| compound | space group | system | method | result |
|---|---|---|---|---|
| Co4Mo3Sn2 | P-3m1, No. 164 | applied [1-100]–[0001] shear of +2.25% | PET-OMat-S (machine-learned potential) | E_strained − E_unstrained 0.537 meV atom⁻¹; shear stress component 0.514 GPa |
| Al2AsP | P-3m1, No. 164 | - | EV93 | computed band gap Eg 0.00 eV |
| B4Ga3O12Y | R32, No. 155 | at 16 GPa | GW (G₀W₀@r2SCAN) | computed band gap Eg 7.90 eV |
| Hf2O8TiZr | C2/m, No. 12 | (001)-plane biaxial strain: +1.5% | DFT (PBEsol) | directionally averaged hole effective mass (harmonic mean) 2.168 m₀; E_strained − E_unstrained 4.748 meV atom⁻¹; mean biaxial stress (tension positive) 4.492 GPa |
| AlGeMn2Rh2Ti2 | P-4m2, No. 115 | - | hybrid DFT (HSE06) | magnetization M 0.12 μB/atom |
| CoPt3 | I4/mmm, No. 139 | - | DFT (r2SCAN) | compression modulus 243 GPa |
| S4Se2TiZr2 | P3m1, No. 156 | - | HSE06+D3 | D_calc 4.160 g/cm3; average nearest-neighbor distance 2.539 angstrom; length of lattice vector a 3.619 angstrom; unit-cell parameter c 18.18 angstrom; ⟨dNN⟩ (Zr site, 6-fold coordination) 2.599 angstrom |
| HgLi2S2SnTe2 | C2, No. 5 | - | DFT (PBEsol) | E − E(Fmm2 ordering) -12.34 meV atom⁻¹ |